## Ge$_2$SeS, ultrathin sheet
HSEsol results
ionization potential: 5.04 eV

## Sb4S3Se3 [Pmn21]
SevenNet-0+D3(BJ) (machine-learned potential) results
shear modulus (Hill average): 9.45 GPa
Young's modulus (Hill average): 25.20 GPa
Poisson's ratio (Hill average): 0.334

## W$_3$Mo$_2$N$_5$ [Cm], neutral V$_\text{W}$ center (site 3 of 3), 30-atom simulation cell
r2SCAN meta-GGA results
density of states within about 0.4 eV of the Fermi level: 0.434 states/eV per atom

## In$_2$TeSe [R3m], ultrathin sheet, 1 ML
PBE+D3(BJ) results
cleavage energy: 0.31 J/m²

## Ge$_2$ScSbTe$_5$(010) [Cm], slab thickness = 5.9 Å
DFT (PBEsol) results
electron affinity: 3.68 eV

## Sc$_2$TaNbO$_8$ [P2]
RPBE results
volume: 12.2 Å³ per atom

## HfSe2 [P-3m1], Sc substituting for Hf, under -1.5% of biaxial strain in the (0001) plane, 1 in 9
SevenNet-0 (machine-learned potential) results
remark: doubtful: it includes the strain energy of another functional's geometry
substitution energy: -0.17 eV

## KAlF$_4$(100) [I$\bar{4}$m2], slab thickness = 14.6 Å
HSE06@PBE results
electron affinity: 2.40 eV

## ZnSnBr$_6$ [R3]
PBE+D3(BJ) results
elastic constant C33: 20.91 GPa
elastic constant C44: 4.73 GPa
Poisson's ratio (Hill average): 0.266

## Si$_3$Ge$_3$N$_8$ [Pm]
r2SCAN meta-GGA results
static permittivity: 8.4

## ScIn2GaO6 [R3]
SevenNet-0 (machine-learned potential) results
bulk modulus: 164 GPa

## bcc Nb(111), slab thickness = 8.5 Å
DFT (PBE) results
density of states within about 0.2 eV of the Fermi level: 1.277 states/eV per atom

## TiMoN$_2$(10$\bar{1}$0) [P$\bar{3}$m1], slab thickness = 4.9 Å
DFT (PBE) results
density of states within about 0.2 eV of the Fermi level: 0.521 states/eV per atom

## InGa2N3 [P63/mcm]
r2SCAN+rVV10 results
calculated band gap: 1.00 eV

## HfNb$_3$C$_4$ [R$\bar{3}$m], Mo$_\text{Nb}$ center (site 2 of 2), 1 of 12 replaced
r2SCAN meta-GGA results
remark: doubtful: it includes the strain energy of another functional's geometry
substitution energy: 1.41 eV

## half-Heusler HfNiSi
GW (G0W0 from PBE) results
calculated band gap: 1.19 eV

## B1 YN(001), slab thickness = 4.9 Å
DFT (PBEsol) results
electron affinity: 2.44 eV

## Al$_2$AsP [P$\bar{4}$m2], neutral V$_\text{As}$ center, 32-atom simulation cell, with respect to the elemental phases
LAK results
remark: doubtful: it includes the strain energy of another functional's geometry
defect formation energy: 4.53 eV

## ScTaInC [P-6m2], neutral O interstitial, 32-atom cell
DFT (PBE) results
density of states within about 0.4 eV of the Fermi level: 0.326 states/eV per atom

## NiCu6 [C2/m], (100) surface, 8.3 Å film
DFT (PBEsol) results
surface energy: 1.84 J/m²

## aurostibite (AuSb$_2$), (001) face, slab thickness = 13.3 Å
DFT (PBE) results
remark: doubtful: it includes the strain energy of another functional's geometry
surface energy: 0.32 J/m²

## Bi$_2$Te$_3$ [R$\bar{3}$m], ultrathin sheet, 1 ML
DFT-LDA results
ionization potential: 5.50 eV
experiment: Bi2Te3 (R-3m): ionisation energy = 5.3 eV (photoemission threshold)

## AlIn$_3$N$_4$ [P$\bar{4}$3m], Cd$_\text{Al}$ center, 1 of 4 replaced
DFT-LDA results
calculated widest gap near the Fermi level: 0.232 eV
calculated gap between filled and empty levels: 0.000 eV

## Zn$_7$Ag [P$\bar{6}$m2]
vdW-DF-C09 results
remark: doubtful: the cell and its end members may not have kept one structure
energy of mixing from Zn and Ag in the P63/mmc structure: -53.56 meV/atom

## Sn$_2$GeSi$_7$ [Cm]
r2SCAN meta-GGA results
density of states within about 0.4 eV of the Fermi level: 0.073 states/eV per atom

## Zn$_4$Si$_3$GeN$_8$ [P1]
DFT (PBE) results
static permittivity: 10.0

## bct Sn [I4/mmm], In$_\text{Sn}$ center, 1 of 32 replaced
DFT (PBEsol) results
substitution energy: 0.07 eV

## La$_2$FeAlO$_6$ [R$\bar{3}$]
DFT (PBEsol) results
remark: doubtful
density of states within about 0.4 eV of the Fermi level: 0.343 states/eV per atom
spin polarisation near the Fermi level: -95.79 %

## HgZnS$_2$(11$\bar{2}$0) [P3m1], slab thickness = 5.9 Å
DFT (PBEsol) results
mean distance to the nearest neighbour: 2.323 Å
distance between the film's outermost nuclei: 4.433 Å
shortest distance between two atoms: 2.243 Å

## YScN$_2$ [C2/m], C$_\text{N}$ center (next to 2 Sc and 4 Y), dopant: C, 25%
DFT (PBEsol) results
remark: doubtful
net spin moment of the cell: 0.133 μB
largest spin moment on one atom: 0.041 μB

## TcO2 [P21/c], (010) surface, 9.5 Å film
DFT (PBEsol) results
mean distance to the nearest neighbour: 1.915 Å
distance between the film's outermost nuclei: 9.286 Å
shortest distance between two atoms: 1.841 Å

## TaNbN$_2$ [P$\bar{6}$m2], neutral V$_\text{N}$ center, 36-atom simulation cell, with respect to the elemental phases
PET-MAD-S 1.6 (machine-learned potential) results
defect formation energy: 1.63 eV